Calculated properties

RPBE//r2SCAN+rVV10 run on otherwise adsorbate-free Si(001)-(2×1), reaction SiH2* → SiH* + H* (decomposition of an adsorbed fragment; the group's H moves to a surface Si atom that is bonded to its site) bridging neighbouring atoms of two dimers in one row (Ge and Ge), 2.36 nm² simulation cell (remark: r2SCAN+rVV10 missed its lab check on barriers; a state with two lone dangling bonds may have a lower, spin-polarized form) finished: activation barrier = 0.79 eV, reverse barrier = 0.82 eV
rev-vdW-DF2//r2SCAN+rVV10 run on silicon (100)-(2×1) with a single hydrogen on each dimer atom, etch step (*Ge)(*Si)(*SiH)SiH + HCl(g) → (*Ge)(*SiH)SiHCl + *SiH (HCl breaking the Si-Si back bond; Ge in place of one of the site's Si neighbours), in-plane supercell area: 1.18 nm2 (remark: r2SCAN+rVV10 missed its lab check on barriers; a higher saddle may lie on the way; other bonds change too) finished: activation barrier (from the adsorbed state) = 1.40 eV, transition-state energy (relative to the separated reactants) = 1.23 eV, reverse barrier = 1.47 eV, overall barrier (largest rise from any state to a later one) = 1.40 eV
r2SCAN+rVV10 run on amorphous SiO2 with 4.1 OH per nm², etch step (*O)2SiF2 + MeOH(g) → (*O)SiF2(OCH3) + *OH (MeOH breaking the Si-O back bond; once the site has reacted with 1 HF), at the Si that starts bonded to F at 1.57, F at 1.58, O at 1.59 and O at 1.61 Å, whose 1.61 Å bond breaks, 1.45 nm² cell (remark: this method missed its lab check on barriers; a higher saddle may lie on the way; one patch of a glass that a learned potential made; one site of one small amorphous model; the surface is metastable, as it has a lower form) finished: activation barrier (from the adsorbed state) = 1.48 eV, transition-state energy (relative to the separated reactants) = 0.63 eV, reverse barrier = 1.04 eV
rev-vdW-DF2//r2SCAN+rVV10 run on hydrogen-terminated Ge(110) surface, reaction Ge2H6(g) + H* → GeH3* + GeH4(g) (exchange with a surface group; the molecule's Ge atom gives one of its own H atoms to the leaving group, and takes the surface's) at a surface Ge atom, 1.36 nm² simulation cell (remark: not checked against measurements) finished: activation barrier (from the adsorbed state) = 1.35 eV, transition-state energy (relative to the separated reactants) = 1.12 eV, reverse barrier (from the adsorbed products) = 1.48 eV, overall barrier (largest rise from any state to a later one, desorption included) = 1.35 eV
r2SCAN+rVV10 run on β-Si3N4(0001) terminated with 6.0 NH2 and 6.0 NH groups per nm², reaction N-Hf(NMe2)3* + N2H4 → N-Hf(NMe2)2(NHNH2)* + HNMe2 (co-reactant's ligand exchange; following N-H* + Hf(NMe2)4 → N-Hf(NMe2)3* + HNMe2; the grafted Hf is bonded to one NH and one NH2 of the surface), 1.50 nm² simulation cell (remark: this method missed its lab check on barriers; a higher saddle may lie on the way) finished: activation barrier (from the adsorbed state) = 1.15 eV, transition-state energy (relative to the separated reactants) = 0.21 eV, reverse barrier (from the adsorbed products) = 0.88 eV
ωB97M-V//r2SCAN+rVV10 run on OH-terminated amorphous Al2O3 (7.2 OH nm⁻²), reaction HfCp2Cl2 → Hf(C5H5)2Cl* + Cl* (HfCp2Cl2 = dichlorobis(cyclopentadienyl)hafnium), 1.11 nm² periodic slab model (remark: r2SCAN+rVV10 missed its lab check on barriers; one patch of a glass that a learned potential made; the slab has a lower form) finished: activation barrier (from the adsorbed state) = 0.25 eV, transition-state energy (relative to the separated reactants) = -1.28 eV
RPBE//r2SCAN+rVV10 run on clean Si(001)-2x1, one subsurface C just under the site, reaction BH3(g) → BH2* + H* (dissociative adsorption) at the two atoms of one dimer (bare Si and bare Si), 2.36 nm² simulation cell (remark: r2SCAN+rVV10 missed its lab check on barriers) finished: activation barrier (from the adsorbed state) = 0.14 eV, transition-state energy (relative to the separated reactants) = -1.66 eV, reverse barrier = 0.10 eV